| compound | space group | theory | ρ0λ [10⁻¹⁶ Ω m²] | resistivity × electron MFP, best axis [10⁻¹⁶ Ω m²] | (ρλ)_max (worst axis) [10⁻¹⁶ Ω m²] | signed spin polarisation of the current (majority +, minority −) [%] |
|---|---|---|---|---|---|---|
| monoclinic ZrFe3Si2 | C2/m | DFT-r2SCAN | 36.4 | 23.0 | 67.3 | 0.00 |
| tetragonal Zr2ZnAs | P4/nmm | DFT-r2SCAN | 15.8 | 12.4 | 36.2 | 5 |
| orthorhombic Ag3TeSe4 | Cmmm | r2SCAN+rVV10 | 16.1 | 15.7 | 16.7 | 0.00 |
| hexagonal Ta2BS | P63/mmc | DFT-r2SCAN | 13.1 | 11.4 | 18.4 | 0.00 |